| Formula | Space group | System | Functional | Remark | Result |
|---|---|---|---|---|---|
| bare Mo(110) | - | reaction Mo(CO)6 → Mo(CO)5* + CO* at a full inhibitor layer of 1,3-dimethylimidazol-2-ylidene (bound by IMe → C5H7N2* + ½ H2; 2.6 per nm²), less one molecule per cell,, 1.54 nm² cell, gas at 10 Pa | transition-state theory on optB88-vdW//r2SCAN+rVV10 | not checked against measurements; from a constrained structure, not a true saddle; with estimated vibrations | log10 of the net rate per site in s⁻¹ at 150 °C, for this reaction in the absence of competing ones 4.2; log10 of the net rate per site in s⁻¹ at 250 °C, for this reaction in the absence of competing ones 4.2; log10 of the net rate per site in s⁻¹ at 350 °C, for this reaction in the absence of competing ones 4.1 |
| alpha-quartz silicon dioxide | - | defect pair of a boron atom occupying a silicon lattice site and hydrogen in an interstitial position (B_Si–H_i), charge 0, atom: O with 2 Si at 1.63 Å, 2.3 Å from the defect | HSE06 ΔSCF on r2SCAN geometries | such values missed their lab check | change in oxygen 1s binding energy from its perfect-crystal value 0.22 eV |
| reaction Si(O)H(g) + e⁻ → SiO⁻(g) + H(g) | - | - | ωB97M-V//ωB97X-D3(BJ) | not checked against measurements | 0 K thermochemical limit for the reaction 0.82 eV |
| gaseous SiF3O | - | name: trifluorosiloxy radical | r2SCAN-D4//ωB97X-D3(BJ) | - | adiabatic ionization potential 12.60 eV |
| amorphous In-Ga-Zn-O (In:Ga:Zn = 3:1:1) | - | O atom (bonded to 2 In and 1 Ga; 3.29 Å from the defect) at interstitial H (charge +1; as a hydroxyl; nearest metals In at 2.6 Å, In at 2.7 Å, In at 2.8 Å, Ga at 2.8 Å and In at 3.0 Å) | LAK on r2SCAN geometries | such values missed their lab check; a learned potential made the glass | NQCC C_Q for ¹⁷O 5.49 MHz |
| rutile cell of 12 TiO2 formula units with 2 Ti replaced with Gd and 1 O atom removed | - | most stable configuration found, fully relaxed cell, P1 symmetry, parent rutile axes a ≤ b, monodomain response at 0 K and fixed strain | DFT-PBEsol | the same calculation in r2SCAN+rVV10 missed its lab check; the rutile cell is partly reconstructed; the rutile cell can't hold a distortion that may lower it; the cell is polar, so this may be a frozen ferroelectric's response; undoped rutile TiO2 comes out much too soft | directionally averaged static relative permittivity ε_r 45.8; a-axis static dielectric constant 33.7; static relative permittivity along the b axis 38.0; static relative permittivity along the c axis 65.8 |
| CsCl-type ruthenium monoaluminide | - | lithium atom occupying an aluminum lattice site (LiAl) | DFT (r2SCAN) | not checked against measurements | elastic dipole P, with P_ij = P δ_ij (positive for expansion of the host) -2.0 eV |
| polar dissociation of an isolated GaF(OH) molecule to GaF⁺ and OH⁻ by electron impact | - | - | r2SCAN-D4//ωB97X-D3(BJ) | not checked against measurements | 0 K thermochemical limit for the reaction 10.90 eV |
| amorphous In-Ga-O with In:Ga = 2:1 | - | Ga atom (neighbours O at 1.84, 1.85 and 1.87 Å; nearest metal Ga at 3.07 Å; 1.89 Å from the defect) with the most spin in its sphere at an O vacancy (charge +1; the missing O was bonded to 2 In and 2 Ga; nearest metals Ga at 1.8 Å, Ga at 1.9 Å, In at 2.6 Å, In at 2.9 Å and Ga at 3.4 Å) | DFT (r2SCAN) | not checked against measurements; a learned potential made the glass; this method's Ga and In couplings were 30 to 70% too small in two measured radicals; the isotropic part lacks core polarization; this form is never the stable one in HSE06 | Fermi contact term of the ⁶⁹Ga nucleus 1606 MHz; smallest-magnitude principal value of the ⁶⁹Ga hyperfine tensor 1540 MHz; ⁶⁹Ga hyperfine tensor eigenvalue of second-largest magnitude 1543 MHz; ⁶⁹Ga hyperfine principal value (largest in magnitude) 1735 MHz |
| the gas-phase reaction Ti(NH2)2(NMe2)2 → Ti(NH2)2(NMe2) + NMe2 | - | - | r2SCAN-D4//PBE0-D3(BJ) | not checked against measurements | BDE_298 313.3 kJ/mol |
| iridium | Fm-3m | oxygen substituting for iridium at an off-centre position, 108 atoms in the defect-free supercell | DFT (r2SCAN) | not checked against measurements | stabilization energy relative to the O interstitial (bulk reservoir for any replaced atom) 0.35 eV |
| SnI4 adsorbed on the hydroxylated α-Al2O3 (0001) surface (15.3 bridging OH nm⁻²) | - | coverage 0.73 × 10¹⁴ cm⁻², molecular state | ωB97M-V//r2SCAN+rVV10 | not checked against measurements | adsorption energy (negative if bound) -0.75 eV |
| N-substituted C54-TiSi2(111) (Si-terminated, one Si → N, site depth 3.1 Å) | - | indexed with a < b < c, N off-site after relaxation | BEEF-vdW on rescaled rev-vdW-DF2 geometries | the same calculation in rev-vdW-DF2 missed its lab check on pure metals; the clean surface is partly reconstructed; a host atom moved far off its site; reference state: metastable, as a structure with a displaced host atom lies lower | E_seg (vs. equivalent site 4.4 Å deep, negative when this site is preferred) -0.24 eV |
| gas-phase reaction Ga(NEtMe)3 → Ga(NHMe)(NEtMe)2 + C2H4 | - | - | transition-state theory on CCSD(T)//PBE0-D3(BJ) | not checked against measurements | log10 k∞ (s⁻¹) at 200 °C -16.5; log10 k∞ (s⁻¹) at 300 °C -11.3; log10 k∞ (s⁻¹) at 400 °C -7.6 |
| amorphous In-Ga-O with In:Ga = 1:1 | - | O atom (bonded to 2 In and 2 Ga; 2.76 Å from the defect) at an O vacancy holding one H (charge +1; as H on metal; the missing O was bonded to 1 In and 2 Ga; nearest metals Ga at 1.8 Å, In at 2.0 Å, Ga at 2.7 Å, Ga at 3.0 Å and In at 3.2 Å) | LAK on r2SCAN geometries | such values missed their lab check; a learned potential made the glass | NQCC C_Q for ¹⁷O -2.79 MHz |
| amorphous Ga-Zn-O with Ga:Zn = 1:5 | - | Zn atom (bonded to 4 O at 1.90 to 2.01 Å) (the lower in coupling of 2 such), defect-free, melt-quenched sample 2 | r2SCAN with semicore states | such values missed their lab check; a learned potential made the glass | zinc-67 quadrupolar coupling C_Q -18.6 MHz |
| gaseous CClBr | - | name: bromochloromethylene | B2GP-PLYP-D3(BJ)//ωB97X-D3(BJ) | - | ionisation energy (vertical) 9.64 eV; adiabatic ionization potential 8.83 eV |
| isolated neutral Ti–Sn diatomic system | - | lowest state found, referenced to the free atoms | scalar-relativistic MP2 | not checked against measurements | interatomic potential at 0.25 Å 11232.0 eV; interatomic potential at 0.3 Å 7275.9 eV; interatomic potential at 0.35 Å 4901.9 eV; interatomic potential at 0.4 Å 3435.7 eV; interatomic potential at 0.45 Å 2489.0 eV; interatomic potential at 0.5 Å 1855.0 eV |
| a-Si3N4 slab terminated by NH2 (4.3 nm⁻²) and NH (4.3 nm⁻²) | - | MoO2Cl2 adsorbed on a full inhibitor layer of butanoic acid (bound by nPrCOOH + NH2* → C4H7O2* + NH3; 4.3 per nm²), less one molecule per cell,, 1.16 nm² supercell | r2SCAN+rVV10 | one patch of a glass that a learned potential made; the slab has a lower form | shortest distance from the molecule's Mo to an inhibitor's O 2.32 Å; h(Mo) of the precursor above the uppermost heavy atom of the unperturbed layer -0.9 Å; net charge of the adsorbed molecule by Bader charge analysis -0.08 e |
| C2F5Cl → CF2Cl + CF3 (gas phase) | - | parent molecule: chloropentafluoroethane | B2GP-PLYP-D3(BJ)//ωB97X-D3(BJ) | not checked against measurements | bond cleavage energy at 0 K 3.82 eV |
| CsCl-type NiAl Σ3 (112)[1-10] symmetric tilt boundary with interstitial N | - | with 1.24 solute atoms per square nanometre | DFT (r2SCAN) | not checked against measurements | energy of segregation from the same kind of site in bulk NiAl to the most stable site (negative if bound) -0.69 eV |
| first transition state in the aqueous oxidation of the Si-Si bond of SiH2(OH)-SiH2SiH3 (a cluster model of silicon) by HO2⁻ | - | 3 further explicit waters, etchant at 1 mol/L, multistep oxidation; at this point: Si-O forms | ωB97M-V/SMD//B3LYP-D4 | - | Wiberg bond index of the Si–Si bond to the leaving group 0.94; partial charge on the central Si from IAO population analysis 0.89 e; charge of the departing Si atom in the intrinsic atomic orbital basis 0.15 e; Wiberg bond index of the forming Si–O bond 0.14 |
| the aqueous cleavage of the Si-N bond of SiF3-N(SiH3)2 (a cluster model of silicon nitride) by water (helped by NH3) | - | 3 further explicit waters, etchant at 1 mol/L, associative path | ωB97M-V/SMD//B3LYP-D4 | this method missed its lab check | free energy of the pre-reaction complex with respect to the isolated reactants at 25 °C 32.6 kJ/mol; Gibbs free energy of the first intermediate (adduct) relative to the separated reactants at 25 °C 6.4 kJ/mol; Gibbs free energy change from the separated reactants to the second intermediate, an adduct, at 25 °C -41.4 kJ/mol; Gibbs free energy of TS3 (H transfer) relative to the separated reactants at 25 °C 16.6 kJ/mol; Gibbs energy ΔG at 25 °C of the third intermediate (an adduct) referenced to infinitely separated reactants 6.0 kJ/mol; Gibbs free energy of TS4 (Si–N cleavage and H transfer) relative to the separated reactants at 25 °C 7.2 kJ/mol |
| aqueous species Fe(C3H6NO3)(H2O)4²⁺ | - | octahedral, sextet, ligand bound by 1 alcohol O and 1 carboxyl O, protonated at amine N; ligand, in any protonation state: L-serinate | B3LYP-D4/C-PCM with no outer waters | - | highest harmonic frequency 3814 cm^-1 |